Simulation summary

band alignment (HSE06, as a correction to r²SCAN+rVV10) run on ilmenite-type CaSnO3 (0001) surface, against: InP finished: HSE06 CBO vs. InP = 3.88 eV, HSE06 VBO for holes coming from InP = -0.45 eV, HSE06 limiting barrier height for carriers from InP = -0.45 eV
band alignment (HSE06, as a correction to r²SCAN) run on InAlF6 (space group R-3), (01-12) surface, against: InP finished: HSE06 CBO vs. InP = -0.52 eV, HSE06 VBO for holes coming from InP = 6.91 eV, HSE06 limiting barrier height for carriers from InP = -0.52 eV
band alignment (HSE06, as a correction to r²SCAN) run on double perovskite Sr2AlTaO6 (100) surface, against: InP finished: HSE06 CBO vs. InP = 3.54 eV, HSE06 VBO for holes coming from InP = 0.34 eV, HSE06 limiting barrier height for carriers from InP = 0.34 eV
band alignment (HSE06, as a correction to r²SCAN+rVV10) run on NaLiTiF6 (space group P312), (10-10) surface, against: InP finished: HSE06 CBO vs. InP = 1.31 eV, HSE06 VBO for holes coming from InP = 4.53 eV, HSE06 limiting barrier height for carriers from InP = 1.31 eV